DFT results

Task: estimate the r²SCAN result for rhombohedral LuO₄Pa in R3̄m.
Answer: mass per unit volume 10.27 g/cc, energy above the lowest-energy combination of other phases 18 meV/atom and E_coh per atom 7.64 eV/atom

Q: What does r²SCAN give for CuAu-ordered GaAlAs2 in P-4m2 (temperature: 300)?
A: The κph ∥ c (300 K, BTE, r2SCAN) is 38.72 W/(m·K).
Experiment gives Al0.5Ga0.5As (alloy, F-43m) a thermal conductivity of 11 W/(m K) (alloy).

Q: What does Boltzmann equation in r2SCAN+rVV10 give for triclinic ReS₂Se₂Tc in P1̄ (temperature: 300)?
A: The directionally averaged lattice thermal conductivity κL at room temperature from the r2SCAN phonon BTE is 25.54 W/(m·K), the smallest eigenvalue of the κL tensor at room temperature (r2SCAN-BTE) is 1.18 W/(m·K), the lattice thermal conductivity anisotropy κ_max/κ_min at room temperature (dispersion-corrected r2SCAN) is 35.2, the mean phonon Γ/ω (r2SCAN+vdW, 300 K) is 0.3 % and the wave-like tunneling fraction of the lattice thermal conductivity at room temperature from the Boltzmann transport equation with r2SCAN is 1.00 %.

Q: What does HSE06 give for AlB4P4N in R3m?
A: The computed minimum vertical gap between the valence and conduction bands is 2.83 eV.

Task: estimate the HSE06+D3 result for monoclinic Ag₂CdSiTe₄ in Pc.
Answer: formation energy -0.18 eV/atom

Task: estimate the full matrix elements in PBEsol, on HSE06's bands result for tetragonal Al₂GeSb₄Zn in I4̄2m (carriers: both).
Answer: electron mobility μe (full matrix elements) 1100 cm2/V·s and hole mobility μh (full matrix elements) 800 cm2/V·s

Task: estimate the PBE0 result for CaTiSiO5 in C2/c (remark: without LO-TO splitting).
Answer: highest-frequency Γ mode without LO–TO splitting 1003 cm^-1

Task: estimate the r2SCAN, from the elastic constants result for YAl3O6 in C2/m.
Answer: polycrystalline longitudinal sound velocity 8.62 km s⁻¹, polycrystalline transverse sound velocity 5.07 km s⁻¹ and θD from the elastic constants Cij 746 K

Task: estimate the PBEsol result for Sc2SiBSe in R3m.
Answer: rigidity modulus 87 GPa and E 212 GPa

Task: estimate the r2SCAN+rVV10 result for the (112̄0) trigonal BF₇S surface in P3₁ (remark: perhaps lowered by a distortion).
Answer: surface energy 0.18 J/m²

Q: What does HSE06 give for orthorhombic O₅Pt₂Zn in Pnma?
A: The formation energy is -0.72 eV/atom.

Q: What does HSE06 give for orthorhombic As₂Br₂Cd₃Hg in Pmma?
A: The computed minimum vertical gap between the valence and conduction bands is 1.84 eV.

Q: What does r2SCAN with the coupling to phonons give for rhombohedral AsSSc₂ in R3̄m (spin-orbit: if heavy)?
A: The γ (r2SCAN, with SOC correction if any) is 4.59 mJ/(mol K²).

Task: estimate the r²SCAN result for cubic Co₈Fe₃Si₄Ti in Pm3̄m.
Answer: max. atomic moment 3.11 μ_B, magnetization 1.31 T, absolute DOS spin polarization at EF 98 % and E(lowest non-FM order) − E(FM) 127 meV per magnetic atom

Task: estimate the r²SCAN result for trigonal BeGeOs in P3₁12.
Answer: formation energy -0.17 eV/atom

Q: What does Boltzmann equation in PET-MAD, on a structure that the potential relaxed and DFT didn't, with Sn's mass set to 178.5 give for orthorhombic HfO₄Sn in Cmmm (temperature: 300, grain: 20, mass of: Sn, mass: 178.5)?
A: The average lattice thermal conductivity at room temperature for a grain size of 20 nm (BTE, machine-learning potential, atomic mass of one element changed) is 9.82 W/(m·K).

Q: What does PBEsol, with HSE06's band energies give for ZnBe3Se4 in P3m1 (carriers: holes)?
A: The relative contribution of acoustic modes to the resistivity of holes, to the nearest 5% is 5 % and the hole density-of-states effective mass (HSE06 bands) is 0.79 m_e.

Q: What does r2SCAN+rVV10 give for orthorhombic AsCdSb in I2₁2₁2₁?
A: The rigidity modulus is 20 GPa and the E is 52 GPa.

Q: What does Meep, on r2SCAN give for monoclinic BaOs₃ReSi₄ in P2₁/m?
A: The contrast of the reticle's dense line/space pattern is 97.0 % and the reticle-induced offset in best focus between two pitches is 5.2 nm.

Task: estimate the r²SCAN result for Ag2BeGeS4 in I-4.
Answer: average volume per atom 19.8 Å³/atom

Q: What does r²SCAN give for orthorhombic Ba₂Hf₅O₁₈Ra₄Ti in Amm2?
A: The rigidity modulus is 103 GPa and the E is 255 GPa.

Q: What does r²SCAN give for the (010) surface of Ta3W4B2 in Cmmm?
A: The work function φ is 5.10 eV.

Task: estimate the Boltzmann equation in the hybrid HSE06 result for monoclinic Ba₂Ga₅LiMg₂N₈ in P2/m (temperature: 300).
Answer: average κL at room temperature (HSE06, BTE) 4.22 W/(m·K), mode-averaged phonon linewidth normalized by frequency at room temperature with the HSE06 hybrid functional 1.7 % and relative coherence contribution to the lattice thermal conductivity at room temperature (BTE, HSE06) 8.00 %

Q: What does r2SCAN+DMFT at 600 K with no U on the anions give for ReO2 in P42/mnm (double counting: following, kelvin: 600, wavelength: 633)?
A: The PM-phase bandgap Eg in the DMFT calculation of optical spectra is 0.0 eV, the 633 nm optical reflectivity within DMFT is 74 %, the DMFT absorption coefficient at 633 nm is 66.5 per μm, the DMFT optical conductivity integrated up to 0.5 eV, normalized to the band-structure value is 85 %, the solar absorptance αs of the smooth metallic surface (DMFT) is 30 % and the visible light transmittance of a 10 nm metal film (DMFT) is 59 %.

Q: What does r²SCAN give for the (0001) surface of K4Pt3S5 in P63/mcm?
A: The surface energy is 0.19 J/m².

Task: estimate the r²SCAN result for the (110) tetragonal Ga₂MgN₄Sn surface in I4̄2m.
Answer: surface energy 1.87 J/m²

Task: estimate the r²SCAN result for cubic FeHo₆MgNi₈Sb₈ in F4̄3m (remark: 4f moments left out; the magnetic order is undecided).
Answer: max. atomic moment 3.42 μ_B, magnetization 0.00 T, absolute DOS spin polarization at EF 0.00 % and E(lowest non-FM order) − E(FM) -3 meV per magnetic atom

Task: estimate the HSE06 result for LiZr2Rh2CuPbSn in R3m.
Answer: computed band gap 0.66 eV

Task: estimate the r²SCAN result for VMn2Co3Ge3 in Ima2.
Answer: net spin moment 1.29 μB per atom

Q: What does r²SCAN give for La2BiO2 in I4/mmm?
A: The mass per unit volume is 7.28 g/cc, the energy above the lowest-energy combination of other phases is -101 meV/atom, the E_coh per atom is 6.09 eV/atom and the DOS(EF) is 0.15 per eV per atom.

Q: What does r2SCAN+rVV10 give for the (0001) rhombohedral MgNiO₃ surface in R3̄ (non-spin-polarized)?
A: The surface energy is 1.21 J/m².

Task: estimate the r²SCAN result for rhombohedral Ba₆O₂₁TaTlZr₆ in R3̄.
Answer: rigidity modulus 100 GPa and E 250 GPa